Calculated properties

HSE06 on r2SCAN geometries predicts that a Ga atom (bonded to 5 O; 3.58 Å from the defect) at an O vacancy holding one H (charge -1; as H on metal; the missing O was bonded to 2 Ga and 2 Zn; nearest metals Ga at 1.8 Å, Zn at 2.2 Å, Ga at 2.4 Å, Zn at 3.3 Å and Ga at 3.6 Å) in amorphous In-Ga-Zn oxide (In:Ga:Zn = 1:3:2) (remark: such values missed their lab check; a learned potential made the glass; metals trap two of the electrons, and in HSE06 such forms are almost never as stable as charge +1) has a ⁷¹Ga NMR quadrupolar coupling parameter C_Q of -14.1 MHz.
LAK on r2SCAN geometries predicts that a Ga atom (bonded to 4 O; 3.60 Å from the defect) at interstitial H (charge -1; as H on metal; nearest metals Ga at 1.5 Å, Ga at 2.6 Å, Ga at 2.6 Å, Ga at 2.7 Å and Ga at 3.4 Å) in Ga2O3 with an amorphous structure (remark: such values missed their lab check; a learned potential made the glass; usually not the lowest form at this charge) has a ⁷¹Ga NMR quadrupolar coupling parameter C_Q of 11.0 MHz.
r2SCAN gives a Ga atom (neighbours O at 1.83, 1.84 and 1.91 Å; H at 1.55 Å; nearest metal Ga at 2.98 Å; 1.55 Å from the defect) at interstitial H (charge -1; as H on metal; nearest metals Ga at 1.6 Å, Zn at 2.2 Å, Zn at 2.8 Å, Ga at 2.9 Å and Ga at 3.0 Å) in amorphous oxide of Ga and Zn in the atomic ratio 5:1 (remark: such values missed their lab check; a learned potential made the glass; usually not the lowest form at this charge) a ⁷¹Ga NMR quadrupolar coupling parameter C_Q of -18.9 MHz and an EFG asymmetry parameter η of 0.77.
LAK on r2SCAN geometries gives a Ga atom (bonded to 5 O; 2.55 Å from the defect) at interstitial H (charge -1; as H on metal; nearest metals Ga at 1.5 Å, Ga at 2.5 Å, Ga at 3.0 Å, Ga at 3.1 Å and Ga at 3.3 Å) in amorphous oxide of In and Ga in the atomic ratio 1:2 (remark: such values missed their lab check; a learned potential made the glass; usually not the lowest form at this charge) a ⁷¹Ga NMR quadrupolar coupling parameter C_Q of 20.5 MHz.
r2SCAN gives a Ga atom (bonded to 4 O; to 5 O without the defect; 3.53 Å from the defect) at an O vacancy holding two H (charge 0; as two H on metals; the missing O was bonded to 2 Ga and 1 Zn; nearest metals Ga at 1.8 Å, Ga at 2.4 Å, Zn at 2.6 Å, Ga at 3.0 Å and Ga at 3.6 Å) in amorphous phase of In-Ga-Zn-O with 1:4:1 cation stoichiometry (remark: such values missed their lab check; a learned potential made the glass; includes a lasting rearrangement of the glass) a ⁷¹Ga NMR quadrupolar coupling parameter C_Q of -26.3 MHz and an EFG asymmetry parameter η of 0.66.
HSE06 on r2SCAN geometries gives a Ga atom (with a share of the trapped electrons; neighbours O at 1.89, 1.94 and 1.96 Å; nearest metal Ga at 2.55 Å; 1.41 Å from the defect) at an O vacancy (charge 0; the missing O was bonded to 3 Ga; nearest metals Ga at 1.4 Å, Ga at 1.7 Å, Ga at 2.8 Å, Ga at 3.1 Å and Ga at 3.3 Å) in amorphous In-Ga oxide (In:Ga = 1:5) (remark: such values missed their lab check; a learned potential made the glass; includes a lasting rearrangement of the glass; the sign means little, as η is near 1) a ⁷¹Ga NMR quadrupolar coupling parameter C_Q of 20.2 MHz and an EFG asymmetry parameter η of 0.94.
LAK on r2SCAN geometries predicts that a Ga atom (bonded to 5 O at 1.85 to 2.18 Å) in amorphous oxide of Ga and Zn in the atomic ratio 1:1 (pristine, quenched model 5) (remark: such values missed their lab check; a learned potential made the glass) has a ⁷¹Ga NMR quadrupolar coupling parameter C_Q of -17.5 MHz.
LAK on r2SCAN geometries gives a Ga atom (bonded to 4 O at 1.82 to 1.88 Å) in amorphous Ga-Zn oxide (Ga:Zn = 2:1) (defect-free, quenched sample 4) (remark: such values missed their lab check; a learned potential made the glass; the sign means little, as η is near 1) a ⁷¹Ga NMR quadrupolar coupling parameter C_Q of 13.3 MHz.
LAK on r2SCAN geometries gives a Ga atom (bonded to 5 O; 2.53 Å from the defect) at interstitial H (charge +1; as a hydroxyl; nearest metals Zn at 2.3 Å, Zn at 2.4 Å, Ga at 2.4 Å, Ga at 2.5 Å and In at 3.0 Å) in amorphous phase of In-Ga-Zn-O with 2:3:1 cation stoichiometry (remark: such values missed their lab check; a learned potential made the glass) a ⁷¹Ga NMR quadrupolar coupling parameter C_Q of 21.8 MHz.
r2SCAN predicts that a Ga atom (bonded to 4 O; to 5 O without the defect; 2.94 Å from the defect) at an O vacancy (charge +2; the missing O was bonded to 1 In and 2 Ga; nearest metals Ga at 1.7 Å, Ga at 1.8 Å, In at 2.1 Å, Ga at 2.9 Å and Ga at 3.2 Å) in amorphous In-Ga oxide (In:Ga = 1:1) (remark: such values missed their lab check; a learned potential made the glass; includes a lasting rearrangement of the glass) has a ⁷¹Ga NMR quadrupolar coupling parameter C_Q of 15.2 MHz and an EFG asymmetry parameter η of 0.38.
r2SCAN gives a Ga atom (bonded to 4 O; 3.92 Å from the defect) at two interstitial H from a split H2 (charge 0; as one H on metal and a hydroxyl; the metals nearest to either H are Zn at 1.7 Å, Zn at 1.7 Å, Zn at 2.3 Å, Ga at 2.4 Å and Ga at 2.6 Å) in low-density a-InGaZnO4 (ρ = 5.53 g/cm³) (remark: such values missed their lab check; a learned potential made the glass) a ⁷¹Ga NMR quadrupolar coupling parameter C_Q of -14.4 MHz and an EFG asymmetry parameter η of 0.28.
LAK on r2SCAN geometries gives a Ga atom (bonded to 4 O at 1.82 to 1.95 Å) in amorphous oxide of Ga and Zn in the atomic ratio 1:5 (pristine, quenched model 3) (remark: such values missed their lab check; a learned potential made the glass) a ⁷¹Ga NMR quadrupolar coupling parameter C_Q of 22.6 MHz.
LAK on r2SCAN geometries gives a Ga atom (with a share of the trapped electrons; neighbours O at 1.89, 1.95 and 1.96 Å; nearest metal Ga at 2.49 Å; 2.61 Å from the defect) at interstitial H (charge -1; as a hydroxyl; nearest metals Zn at 2.3 Å, Ga at 2.6 Å, In at 2.7 Å, In at 2.7 Å and In at 2.8 Å) in amorphous phase of In-Ga-Zn-O with 1:2:1 cation stoichiometry (remark: such values missed their lab check; a learned potential made the glass; metals trap two of the electrons, and in HSE06 such forms are almost never as stable as charge +1; includes a lasting rearrangement of the glass) a ⁷¹Ga NMR quadrupolar coupling parameter C_Q of -27.2 MHz and an EFG asymmetry parameter η of 0.66.
r2SCAN predicts that a Ga atom (neighbours O at 1.87, 1.89, 1.95 and 2.20 Å; H at 1.62 Å; nearest metal Zn at 3.03 Å; 1.62 Å from the defect) at an O vacancy holding one H (charge -1; as H on metal; the missing O was bonded to 1 In, 1 Ga and 2 Zn; nearest metals Ga at 1.8 Å, Zn at 1.8 Å, In at 2.4 Å, Zn at 2.4 Å and Ga at 2.6 Å) in amorphous phase of In-Ga-Zn-O with 3:2:1 cation stoichiometry (remark: such values missed their lab check; a learned potential made the glass; it may ionize in a larger cell; metals trap two of the electrons, and in HSE06 such forms are almost never as stable as charge +1) has a ⁷¹Ga NMR quadrupolar coupling parameter C_Q of 10.2 MHz and an EFG asymmetry parameter η of 0.64.
HSE06 on r2SCAN geometries predicts that a Ga atom (bonded to 3 O and 1 H; to 4 O without the defect; 1.68 Å from the defect) at an O vacancy holding two H (charge 0; as two H on metals; the missing O was bonded to 2 Ga and 1 Zn; nearest metals Ga at 1.8 Å, Ga at 1.9 Å, Zn at 2.5 Å, Ga at 2.6 Å and Zn at 3.2 Å) in amorphous In-Ga-Zn oxide (In:Ga:Zn = 1:3:6) (remark: such values missed their lab check; a learned potential made the glass) has a ⁷¹Ga NMR quadrupolar coupling parameter C_Q of 21.0 MHz.
LAK on r2SCAN geometries predicts that a Ga atom (bonded to 4 O at 1.80 to 1.88 Å) (the highest in coupling of 3 such) in amorphous Ga-Zn oxide (Ga:Zn = 1:2) (defect-free, quenched sample 4) (remark: such values missed their lab check; a learned potential made the glass) has a ⁷¹Ga NMR quadrupolar coupling parameter C_Q of 17.9 MHz.